Calculated properties

crystal & case & method & remark & result \\
\hline
clean W(110) surface & band of the antisymmetric C-H stretch of CH3 bonded to Si (2 modes per cell) at the reacting site after the step SiMe3(NMe2) → SiMe3* + NMe2*, 1.1 nm² per periodic cell & r2SCAN+rVV10 & such values missed their lab check in r2SCAN+rVV10; the product may have lower forms & harmonic freq. (intensity-weighted avg.) 3083 1/cm; fundamental frequency in the Morse oscillator model 2954 1/cm; ν̃_harm with H replaced by ²H 2279 1/cm \\
α-cristobalite SiO₂(101) surface with 4.9 single silanol groups/nm² & reaction O-BMe2* + NH3 → O-BMe(NH2)* + CH4 (co-reactant's ligand exchange; following O-H* + BMe3 → O-BMe2* + CH4; the grafted B is bonded to one O of the surface), A_cell = 1.63 nm² & transition-state theory on HSE06-D3(BJ)//r2SCAN+rVV10 with a ωB97M-V cluster correction & r2SCAN+rVV10 missed its lab check on barriers & common logarithm of the reaction rate in s⁻¹ per open site under 1 Torr of reactant gas at 100 °C -11.5; common logarithm of the reaction rate in s⁻¹ per open site under 1 Torr of reactant gas at 200 °C -9.3; common logarithm of the reaction rate in s⁻¹ per open site under 1 Torr of reactant gas at 300 °C -7.8; common logarithm of the reaction rate in s⁻¹ per open site under 1 Torr of reactant gas at 400 °C -6.7; log10 surface reaction rate constant (s⁻¹, from the adsorbed state, 100 °C) -10.8; log10 surface reaction rate constant (s⁻¹, from the adsorbed state, 200 °C) -6.1 \\
Si(100)-(2×1):F with F–Si–Si–F dimers & surface Si atom (bonded to 3 Si, and to N of the adsorbate; 1.4 Å below the adsorbate-free surface's top heavy atom) beside reacted Ta(NMe2)5 (split into C8H24FN4Ta (with F from the slab, with no bond to the surface) and C2H6N (on Si)), surface concentration Γ = 0.85 nm⁻² & r2SCAN ΔSCF on r2SCAN+rVV10 geometries & its lab check passed, but had no case like this; other products may be lower; less sure, as electrons probably drifted into a level that the hole pulls down & Si 2p3/2 BE (vs. E_vac of the adsorbate-free surface, one-point calibration to experiment) 106.14 eV; Si 2p3/2 binding energy shift relative to the substrate peak 0.60 eV; final-state (screening) contribution to the Si 2p3/2 binding energy shift from the substrate line 0.47 eV \\
amorphous gallium zinc oxide with an atomic Ga:Zn ratio of 1:2 & Ga atom (neighbours O at 1.83, 1.86, 1.88 and 1.89 Å; nearest metal Ga at 2.71 Å; 2.32 Å from the defect) at an O vacancy holding one H (charge 0; as H on metal; the missing O was bonded to 3 Ga; nearest metals Ga at 1.7 Å, Ga at 1.9 Å, Ga at 2.3 Å, Zn at 3.4 Å and Zn at 3.7 Å) & r2SCAN & not checked against measurements; a learned potential made the glass; it may ionize in a larger cell; this method's Ga and In couplings were 30 to 70% too small in two measured radicals; the isotropic part lacks core polarization; this form is never the stable one in HSE06 & Ga-69 isotropic HFCC 119 MHz; ⁶⁹Ga principal HFCC (smallest in magnitude) 114 MHz; principal ⁶⁹Ga HFCC (middle in magnitude) 115 MHz; principal ⁶⁹Ga HFCC (largest in magnitude) 129 MHz \\
amorphous InGaZnO₄ with a surface OH density of 6.9 nm⁻² & band of the O-H stretch of OH bonded to Ga and In (one mode per cell) at the reacting site after the step O-SiH2(NEt2)* + H2O → O-SiH2(OH)* + HNEt2 (earlier: SiH2(NEt2)2 binds at O-H and loses NEt2 as HNEt2), 1.2 nm² per periodic cell & PBEsol & such values missed their lab check in r2SCAN+rVV10; one small patch, and a learned potential made the glass; the product may have lower forms & harmonic wavenumber 3702 1/cm \\
the gas-phase ion-pair formation e⁻ + TiCl3(hfac) → TiCl3⁺ + hfac⁻ + e⁻ & hfac: hexafluoroacetylacetonato & ωB97M-V//ωB97X-D3(BJ) & not checked against measurements & thermochemical threshold at 0 K 8.69 eV \\
reactant complex (RC) of the gas-phase abstraction reaction Sc(N(CH₃)₂)3 + NH₂ → Sc(CH₃NCH₂)(N(CH₃)₂)2 + NH₃ & doublet state & PW6B95-D3(BJ)//ωB97X-D3(BJ) & not checked against measurements & ΔH(298 K) relative to separated reactants -195.6 kJ/mol \\
amorphous indium gallium zinc oxide with an atomic ratio of In:Ga:Zn = 5:1:3 & In atom (bonded to 5 O at 2.08 to 2.22 Å), quenched, defect-free, sample ID 6 & HSE06 on r2SCAN geometries & such values missed their lab check, which had only other elements; a learned potential made the glass & ¹¹⁵In NQCC (C_Q) 113 MHz \\
the gas-phase dissociation BH(tBu)2 → BH(tBu) + tBu & - & PBE0-D3(BJ)//ωB97X-D3(BJ) & not checked against measurements & dissociation energy at 0 K 3.76 eV \\
flat-constrained layered hexagonal ZnO with 2.08% S substitution on the anion sublattice & relaxed lattice, Zn₄₈O₄₇S simulation cell & LDA & not checked against measurements & lattice constant a 3.380 Å; unit-cell edge c 4.455 Å \\
amorphous In-Zn oxide (In:Zn = 2:1) & In atom (bonded to 5 O at 2.07 to 2.28 Å), defect-free, quenched sample 6 & HSE06 on r2SCAN geometries & such values missed their lab check, which had only other elements; a learned potential made the glass & ¹¹⁵In NQCC (C_Q) -240 MHz \\
N dangling bond backed by two Si and one Al, with the N replaced by O, near the Si₃N₄/polar Al₀.₂₅Ga₀.₇₅N interfaces & interface 1, a-Si₃N₄ on the metal face of Al₀.₂₅Ga₀.₇₅N(0001), 1.1 Å into the Si₃N₄ & r2SCAN & one site in one model; not checked against measurements & ΔE_rxn for passivation against O₂ and N₂ molecules at a mid-gap E_F of Al₀.₂₅Ga₀.₇₅N (negative exothermic) -3.29 eV \\